At the DFT-PBEsol level, orthorhombic Ti2ZrBa3O9 in Cmm2, no. 35 (+0.8% biaxial strain parallel to (100)) shows an electron band mass of 0.63 m_e. At the DFT (r2SCAN) level, orthorhombic silica in Pccn, no. 56 (+2% biaxial strain parallel to (100)) shows an electron band mass of 0.52 m_e. In the lab, SiO2 (amorphous) shows an electron mass of 0.5 m_e (film, tunnelling effective mass, thermally grown thin oxide, Fowler-Nordheim tunnelling). At the DFT-PBE level, a 2D sheet of Mo2WS6 (biaxial in-plane strain ε = +1.2%) shows an electron band mass of 0.38 m_e. At the PBE+D3 level, trigonal lutetium fluoride in P-3c1, no. 165 (+1.2% strain applied along the [0001] axis) shows an electron band mass of 0.49 m_e. According to DFT-PBEsol, rhombohedral ordered Sc0.4Al0.2Ga0.4N in R3m, no. 160 has an electron band mass of 0.48 m_e. At the DFT-PBEsol level, monoclinic lithium niobate in C2/m, no. 12 (-0.8% strain applied along the [010] axis) (remark: doubtful) shows an electron band mass of 1.41 m_e. According to DFT-PBEsol, a sheet of Sc6SSe4Te4 (remark: doubtful: the gap is so narrow that the bands may be inverted) has an electron band mass of 0.49 m_e. According to DFT-PBE, Sb2AsPO10 in C2 (-2.25% uniaxial strain along [001], other dimensions held) has an electron band mass of 0.54 m_e. According to DFT-PBE, monoclinic ordered Sc0.4In0.2Al0.2Ga0.2N in Cm, no. 8 (-1.5% biaxial strain parallel to (001)) has an electron band mass of 0.55 m_e. At the optB88-vdW level, monoclinic ScGaO3 in C2/m, no. 12 shows an electron band mass of 1.19 m_e. According to GFN1-xTB (tight binding), hexagonal boron nitride in P-6m2, no. 187 (+4.5% (0001) biaxial strain, out-of-plane dimension fixed) (remark: doubtful) has an electron band mass of 1.65 m_e. According to PBEsol+D3(BJ), La4O3S3 in P2/m (at 1.5 GPa) has an electron band mass of 0.77 m_e.